Calculated properties

[r²SCAN] O vacancy–F complex in the interface region of Al2O3 on the As-terminated (001) surface of In0.5Ga0.5As, interface 1 (upper In0.5Ga0.5As(001), As-terminated, against Al2O3) + 2.8 Å into a-Al2O3 (remark: one site in one model; not checked against measurements): Eb (>0 bound) vs. interstitial F at 4.9 Å in a-Al2O3, EF = E_VBM(In0.5Ga0.5As) = 1.74 eV, fluorine binding energy relative to the interstitial 4.9 Å inside amorphous Al2O3, with the Fermi level at the middle of the In0.5Ga0.5As band gap (positive if bound) = 1.55 eV, binding energy of F relative to an interstitial F 4.9 Å into the amorphous Al2O3, EF at the conduction-band minimum of In0.5Ga0.5As (positive = bound) = 1.36 eV